[r²SCAN] vanadium iron beryllium silicide V2Fe4BeSi (space group P4/mmm), (101) facet, spin polarisation off: γ_surf = 3.82 J/m2
[r2SCAN+U] (100) LiMg2Fe3O10B2 surface (space group Pbam): γ_surf = 1.97 J/m2
[r²SCAN] (11-20) ordered Hf0.5Ti0.5Mn2 surface (space group R3m): γ_surf = 1.98 J/m2
[r²SCAN] Hf3VPd4Sn4 intermetallic (space group P-43m), (110) facet: γ_surf = 1.63 J/m2
[r²SCAN] half-Heusler LiInGe (space group F-43m), (111) surface: γ_surf = 0.71 J/m2
[r²SCAN] Mn3Ir (space group P63/mmc), (20-21) surface: γ_surf = 1.90 J/m2
[r2SCAN+rVV10] Li4Pm2TlIn (space group P4/mmm), (110) surface: γ_surf = 1.04 J/m2
[r2SCAN+rVV10] (102) Pb3SrOSe3 surface (space group P4/mmm) (remark: perhaps lowered by a distortion): γ_surf = 0.17 J/m2
[r²SCAN] (001) ordered Rb0.25K0.5Li0.25Ge0.75Si0.25 surface (space group P212121): γ_surf = 0.26 J/m2
[r2SCAN+U] lithium iron(III) pyrophosphate (LiFeP2O7) (space group P-1), (011) facet: γ_surf = 0.55 J/m2
[r²SCAN] ZrNb3Fe6Ga2 intermetallic (space group P3m1), (0001) facet: γ_surf = 2.28 J/m2
[r2SCAN+rVV10] cyclododecasulfur (sulphur), (021) facet: γ_surf = 0.14 J/m2
[r2SCAN+rVV10] PbF3 (space group Fm-3m), (100) surface (remark: perhaps lowered by a distortion): γ_surf = 0.73 J/m2
[r2SCAN+U] magnesium nickel manganese oxide Mg4NiMn3O8 (space group R-3m), (11-26) facet: γ_surf = 1.50 J/m2
[r2SCAN+rVV10] (112) AuAs2P surface (space group I-42d): γ_surf = 0.47 J/m2
[r2SCAN+rVV10] (111) InPb3Se3Br surface (space group Pm-3m): γ_surf = 0.27 J/m2
[r²SCAN] (111) Cu4TbAg4K5F32 surface (space group P4): γ_surf = 0.33 J/m2
[r²SCAN] Ta5Ni6Sn6 intermetallic (space group Cm), (001) facet, spin polarisation off: γ_surf = 1.78 J/m2
[r2SCAN+rVV10] (110) SnIn2Pd2Co4Sc3 surface (space group Immm): γ_surf = 1.93 J/m2
[r²SCAN] barium zinc arsenide Ba2ZnAs2 (space group Ibam), (210) facet: γ_surf = 0.51 J/m2
[r²SCAN] Ag2Cu(SO4)F2 (space group Cm), (021) surface: γ_surf = 0.31 J/m2
[r²SCAN] calcium scandate (CaSc2O4) (space group Pmmn), (310) facet: γ_surf = 1.14 J/m2
[r²SCAN] Fe5BeB2 (space group I4/mcm), (001) surface: γ_surf = 2.75 J/m2
[r²SCAN] (001) ordered Mg0.25Zn0.75Se surface (space group I-42m): γ_surf = 0.57 J/m2
[PBEsol] manganese iron boride MnFe2B (space group Pnma), (021) facet: γ_surf = 3.38 J/m2
[PBEsol] ScV4Pt5 intermetallic (space group P4/m), (201) facet: γ_surf = 2.60 J/m2
[r²SCAN] silver orthovanadate (Ag3VO4) (space group I-42m), (110) facet: γ_surf = 0.46 J/m2
[r2SCAN+U] (301) zinc-blende manganese monoxide surface (remark: may be polar): γ_surf = 1.32 J/m2
[r²SCAN] chromium iron phosphide CrFe2P3 (space group Pnma), (101) facet: γ_surf = 1.48 J/m2
[r2SCAN+U] copper nickel oxide Cu2Ni3O5 (space group C2/m), (101) facet: γ_surf = 0.75 J/m2
[r²SCAN] (010) Ti2GaSbO8 surface (space group Immm): γ_surf = 1.08 J/m2
[r²SCAN] platinum gallium silicide Pt2Ga3Si (space group Pn-3m), (211) facet: γ_surf = 1.23 J/m2